formula; space group; system; theory; result
SnSi2O6; C2, monoclinic; -; DFT-PBEsol; lowest zone-centre optic mode frequency (negative when imaginary) 108.9 cm^-1
SnSi2Ge3; Imm2, orthorhombic; uniaxial strain ∥ [001]: -1%; DFT-PBEsol; lowest zone-centre optic mode frequency (negative when imaginary) 61.30 cm^-1
TiO2; P3_221, trigonal; +1.6% biaxial strain in (0001), no Poisson relaxation; PW91; lowest zone-centre optic mode frequency (negative when imaginary) -34.31 cm^-1
ordered Cd0.5Zn0.5O; R3m, rhombohedral; -; DFT-r2SCAN; lowest zone-centre optic mode frequency (negative when imaginary) 26.94 cm^-1
FeTlCs2F6; Fm-3m, cubic; -; DFT (LDA); lowest zone-centre optic mode frequency (negative when imaginary) -40.98 cm^-1
WZ InP; -; -; DFT-r2SCAN; lowest zone-centre optic mode frequency (negative when imaginary) 53.93 cm^-1
BN; P-6m2, hexagonal; -; rVV10; lowest zone-centre optic mode frequency (negative when imaginary) 47.02 cm^-1
defect chalcopyrite Ga2ZnSe4; -; under biaxial strain of +2% in the (001) plane; DFT-PBE; "lowest zone-centre optic mode frequency (negative when imaginary) 77.26 cm^-1; ε∞ (isotropic average) 7.631; zero-frequency electronic refractive index (directional average) 2.763"
inverse perovskite SnCa3O; -; +1.5% biaxial strain in (001), no Poisson relaxation; optB86b-vdW; lowest zone-centre optic mode frequency (negative when imaginary) 107.8 cm^-1
ZrTe2; P-3m1, trigonal; -; PBE+D3(BJ); lowest zone-centre optic mode frequency (negative when imaginary) 100.8 cm^-1
ZnCdCaS3; P3m1, trigonal; under biaxial strain of -1% in the (0001) plane; DFT-PBE; "lowest zone-centre optic mode frequency (negative when imaginary) 29.23 cm^-1; ε∞ (isotropic average) 5.236; zero-frequency electronic refractive index (directional average) 2.288"
NiAgCo6; P-6m2, hexagonal; -; EAM (force field); lowest zone-centre optic mode frequency (negative when imaginary) 98.99 cm^-1
In2SrAs2; P6_3/mmc, hexagonal; uniaxial strain ∥ [11-20]: -1.2%; DFT-r2SCAN; lowest zone-centre optic mode frequency (negative when imaginary) 33.15 cm^-1
NbTiSi2; Cmmm, orthorhombic; +2.4% biaxial strain in (001), no Poisson relaxation; DFT-PBEsol; lowest zone-centre optic mode frequency (negative when imaginary) 54.55 cm^-1
tetragonal ZrO2; -; P = 8 GPa; PET-MAD-S 1.6 (machine-learned potential); lowest zone-centre optic mode frequency (negative when imaginary) 132.1 cm^-1
ordered W0.5Mo0.5Se2; P-6m2, hexagonal; under biaxial strain of -1% in the (0001) plane; rev-vdW-DF2; lowest zone-centre optic mode frequency (negative when imaginary) 24.44 cm^-1
MoW2O6; P3m1, trigonal; -; rVV10; lowest zone-centre optic mode frequency (negative when imaginary) 21.44 cm^-1
ordered In0.5Ga0.5Se; R3m, rhombohedral; -; PBE+D3(BJ); lowest zone-centre optic mode frequency (negative when imaginary) 48.13 cm^-1
InGa2AlAs4; P-4m2; -2.4% uniaxial strain along [100]; PET-OMAD-S+D3(BJ) (machine-learned potential); lowest zone-centre optic mode frequency (negative when imaginary) 45.73 cm^-1
Ag4Au; R-3m, rhombohedral; -; EAM (force field); lowest zone-centre optic mode frequency (negative when imaginary) 35.97 cm^-1
Na3PAs2Br2; Fmm2; -; PET-OMAD-S (machine-learned potential); lowest zone-centre optic mode frequency (negative when imaginary) -62.43 cm^-1
Fe4Ni; R-3m; -; MACE-MPA-0 (machine-learned potential); lowest zone-centre optic mode frequency (negative when imaginary) 169.7 cm^-1
rutile-type NiF2; -; -; DFT-r2SCAN; lowest zone-centre optic mode frequency (negative when imaginary) 57.97 cm^-1
AlB2N2P; Cm; -; PET-OMat-S+D3(BJ) (machine-learned potential); lowest zone-centre optic mode frequency (negative when imaginary) 62.80 cm^-1